Calculated properties

Crystal, Symmetry, Case, Functional, Remark, Result
α-aluminium oxide, -, "copper–nitrogen complex (Cu(i)–N(O)), charge +3, spin 3/2, about C1 symmetry, nucleus: O with 4 Al at 1.89 to 2.17 Å and 1 Cu at 1.93 Å, 2.75 Å from the atom with the most spin", DFT-HSE06, -, ¹⁷O isotropic hyperfine coupling constant -14.7 MHz; anisotropic ¹⁷O hyperfine coupling constant b (A∥ = a + 2b) -9.13 MHz; site spin magnetisation (Voronoi-cell integration) 0.154 electrons; local s-channel spin population (PAW-sphere projection) 0.006 electrons; integrated p spin density inside the atomic PAW sphere 0.135 electrons
"bare tetragonal SrTiO3(001), SrO-ended", -, "ordered monolayer of the alcohol C4H10O (R-OH → RO* + H*, R = butyl, H* on a surface anion)", r2SCAN+rVV10 on rev-vdW-DF2 geometries, "not checked against measurements; a small difference, which magnifies errors", differential reaction energy per molecule from 3.30 to 4.95 molecules/nm² (negative = favorable) -1.2 eV
boron nitride, F-43m, "vacancy–beryllium complex (V(N)–Be(B)), q = -1, S = 1/2, approximate Cs symmetry", DD-PBE0 on HSE06 geometries, -, total net spin on boron atoms 0.81 electrons; total net spin on beryllium atoms 0.04 electrons; total net spin on nitrogen atoms 0.15 electrons
AlMo3, Pm-3n, "vacancy-assisted copper migration, Mo-site species + V_Mo pair, chemical-potential range cut off by elemental precipitation or spontaneous vacancies, stability against other compounds not imposed", PBEsol on r2SCAN geometries, the same calculation in r2SCAN missed its lab check; an upper bound; diffusion in real samples may be far faster, diffusion activation energy at the equilibrium vacancy concentration under Mo-rich conditions 5.76 eV; diffusion activation energy at the equilibrium vacancy concentration under Al-rich conditions 5.44 eV
gallium(III) phosphide, -, "substitutional antimony impurity at the gallium site (Sb(Ga)), charge -1, spin 1/2, about C3v symmetry, nucleus: P with 3 Ga at 2.33 to 2.34 Å, 2.99 Å from the atom with the most spin", r2SCAN on HSE06 geometries, -, site spin magnetisation (Voronoi-cell integration) 0.130 electrons
a shorted capacitor of polar (Pca21) Hf0.5Zr0.5O2 (111) between Ir(111) electrodes, -, "6 cation planes thick, ordered alloy, fcc Ir strained to fit the film, abrupt single-domain model, polarization counted from cubic fluorite, with 1/2 H added for each outermost cation at its top interface, polarized toward the top interface", LDA on r2SCAN+rVV10 geometries, not checked against measurements; includes any change in the interface's reconstruction, "hydrogenation energy of the interface relative to the stoichiometric one, referenced to H2 at 0 K, uncorrected -0.54 eV per H added"
uncovered (111) face of copper, -, "band of the antisymmetric C-H stretch of CH3 bonded to N (2 modes per cell) at the reacting site after the step SiMe3(NMe2) → SiMe3* + NMe2*, supercell cross-section 0.9 nm²", rev-vdW-DF2, the product may have lower forms, ⟨d⟩ of the stretching bonds 1.109 Å
a-InZnO (In:Zn = 5:1), -, "O atom (bonded to 4 In; 3.97 Å from the defect) at interstitial H (charge -1; as H on metal; nearest metals In at 1.8 Å, In at 2.1 Å, In at 2.8 Å, In at 3.1 Å and In at 3.2 Å)", HSE06 on r2SCAN geometries, such values missed their lab check; a learned potential made the glass; usually not the lowest form at this charge, ¹⁷O quadrupole coupling constant (C_Q) 1.87 MHz